DFT results

aluminium orthovanadate in P$\bar{1}$, antisite aluminum on the vanadium sublattice ($\mathrm{Al_{V}}$), site 2i at 0.2 0.1 0.84 by r2SCAN with HSE06 band edges (remark: further charges may be stable) → transition level ε(+/-) measured from the VBM 1.40 eV, transition level ε(+/-) measured down from the CBM 3.31 eV, transition level ε(-/2-) measured from the VBM 2.55 eV, transition level ε(-/2-) measured down from the CBM 2.16 eV
rhombohedral barium metatitanate in R3m, substitutional copper impurity at the barium site (CuBa) by HSE06 hybrid DFT → transition level ε(+/0) measured from the VBM 1.27 eV, donor ionization energy (+/0) 2.93 eV, acceptor ionization energy (0/-) 2.61 eV, transition level ε(0/-) measured down from the CBM 1.59 eV